First-principles data

A neutral Bi-site vacancy (V(Bi)) in Ba2Bi in I4/mmm, tetragonal (30-atom host supercell) was studied in MS-PBEl, where its near-Fermi-level density of states (DOS, window half-width ≈ 0.4 eV) equals 0.758 states/eV per atom. Within r²SCAN, VNi2Si3 in P-4m2, tetragonal is found to have a near-Fermi-level density of states (DOS, window half-width ≈ 0.4 eV) of 0.592 states/eV per atom. Within GGA-PBEsol, a neutral O vacancy (site 4 of 6) in Ba2La2Co4O11 in Pmmm (38-atom cell) is found to have a near-Fermi-level density of states (DOS, window half-width ≈ 0.4 eV) of 0.700 states/eV per atom, a spin polarization around the Fermi energy of -55.47 %, a total spin magnetic moment of the cell of 13.29 Bohr magnetons and a largest local spin magnetic moment μ_spin of 1.993 Bohr magnetons. NbW2MoS8 in Imm2, orthorhombic was studied in HSE06+D3(BJ), where its near-Fermi-level density of states (DOS, window half-width ≈ 0.4 eV) equals 0.206 states/eV per atom. Within r²SCAN+SOC, Ag6Zn6Sn in C2/m, monoclinic (remark: doubtful: the cell's symmetry or starting geometry may have kept it from a lower structure) is found to have a near-Fermi-level density of states (DOS, window half-width ≈ 0.4 eV) of 0.251 states/eV per atom. A Pd substitutional on Au (Pd(Au)) in Au2Zn3 in P-3m1, trigonal (1 of 18 replaced) was studied in HSE, where its near-Fermi-level density of states (DOS, window half-width ≈ 0.4 eV) equals 0.313 states/eV per atom. Within GGA-PBEsol, Sc4Mn4Si3Ge in Pm is found to have a near-Fermi-level density of states (DOS, window half-width ≈ 0.4 eV) of 0.872 states/eV per atom, a spin polarization around the Fermi energy of -15.28 %, a largest local spin magnetic moment μ_spin of 1.794 Bohr magnetons and an enthalpy of mixing ΔH_mix from the Pnma end members ScMnSi and ScMnGe of 0.488 meV atom⁻¹. TiSn2TaSe8 in P2/m, monoclinic was studied in r²SCAN+D3(BJ), where its near-Fermi-level density of states (DOS, window half-width ≈ 0.4 eV) equals 0.282 states/eV per atom. Within HSE, a neutral Pt vacancy (7-fold site) in Ca3Pt7Zn2 in C2/m (36-atom cell) is found to have a near-Fermi-level density of states (DOS, window half-width ≈ 0.4 eV) of 0.366 states/eV per atom. Within r²SCAN, a Sb substitutional on Co (Sb(Co)) in tricobalt nitride (Co3N) in P6_322, hexagonal (1 of 18 replaced) (remark: doubtful) is found to have a near-Fermi-level density of states (DOS, window half-width ≈ 0.4 eV) of 0.771 states/eV per atom, a spin polarization around the Fermi energy of -36.10 %, a total spin magnetic moment of the cell of 16.05 Bohr magnetons and a largest local spin magnetic moment μ_spin of 1.642 Bohr magnetons. Within r²SCAN+SOC, Sr3Sn4Sb in I4/mcm, tetragonal is found to have a near-Fermi-level density of states (DOS, window half-width ≈ 0.4 eV) of 0.451 states/eV per atom. Within HSE12, Cu2ZnSnSe3Te in Cm, monoclinic is found to have a near-Fermi-level density of states (DOS, window half-width ≈ 0.4 eV) of 0.006 states/eV per atom. A neutral Zr-site vacancy (V(Zr)) (site 1 of 3) in Zr5CN4 in Immm, orthorhombic (30-atom host supercell) was studied in GGA-PBEsol, where its near-Fermi-level density of states (DOS, window half-width ≈ 0.4 eV) equals 0.247 states/eV per atom. Sn substituting for In (site 3 of 4) in LaY2In9 in P4/mmm (1 in 18) was studied in r²SCAN+SOC, where its near-Fermi-level density of states (DOS, window half-width ≈ 0.4 eV) equals 0.427 states/eV per atom. A neutral Pd-site vacancy (V(Pd)) in TiNbPdZn in P4mm, tetragonal (32-atom host supercell) was studied in HISS, where its near-Fermi-level density of states (DOS, window half-width ≈ 0.4 eV) equals 0.518 states/eV per atom. A B substitutional on Si (B(Si)) (site 2 of 3) in TaSi3C4 in P3m1, trigonal (1 of 12 replaced) was studied in GGA-PBEsol, where its near-Fermi-level density of states (DOS, window half-width ≈ 0.4 eV) equals 0.186 states/eV per atom. Within GGA-PBEsol, an Ag substitutional on Ru (Ag(Ru)) in RuRh5Ni2 in I4/mmm, tetragonal (1 of 4 replaced) is found to have a near-Fermi-level density of states (DOS, window half-width ≈ 0.4 eV) of 1.485 states/eV per atom, a spin polarization around the Fermi energy of -0.06 %, a total spin magnetic moment of the cell of 12.46 Bohr magnetons and a largest local spin magnetic moment μ_spin of 0.663 Bohr magnetons. Within HSE, Au substituting for Zn in Sc4ZrZn in P4/mmm (1 in 4) is found to have a near-Fermi-level density of states (DOS, window half-width ≈ 0.4 eV) of 0.865 states/eV per atom. Within MS1, a Si substitutional on Sn (Si(Sn)) in δ-AuSn in P6_3/mmc, hexagonal (6.25% Si substitution) is found to have a near-Fermi-level density of states (DOS, window half-width ≈ 0.4 eV) of 0.313 states/eV per atom. TiAg4 in C2/m was studied in HSE12, where its near-Fermi-level density of states (DOS, window half-width ≈ 0.4 eV) equals 0.430 states/eV per atom. A neutral Ca-on-Pt antisite (Ca(Pt)) in Ca2PtNiN in P4/mmm, tetragonal (30-atom host supercell) was studied in GGA-PBEsol, where its near-Fermi-level density of states (DOS, window half-width ≈ 0.4 eV) equals 0.463 states/eV per atom. Within GGA-PBEsol, Ag5PdAl9 in R3, rhombohedral is found to have a near-Fermi-level density of states (DOS, window half-width ≈ 0.4 eV) of 0.277 states/eV per atom and an enthalpy of mixing ΔH_mix from the P-3m1 end members Ag2Al3 and Pd2Al3 of -11.88 meV atom⁻¹. A Ga substitutional on Sn (Ga(Sn)) in Hf6MnSn2 in P-62m, hexagonal (1 of 6 replaced) was studied in r²SCAN, where its near-Fermi-level density of states (DOS, window half-width ≈ 0.4 eV) equals 0.801 states/eV per atom. Within GGA-PBEsol, a B substitutional on N (B(N)) (next to 1 Mo and 5 Sc) in Sc3MoN4 in P2/c, monoclinic (1 of 16 replaced) is found to have a near-Fermi-level density of states (DOS, window half-width ≈ 0.4 eV) of 0.226 states/eV per atom.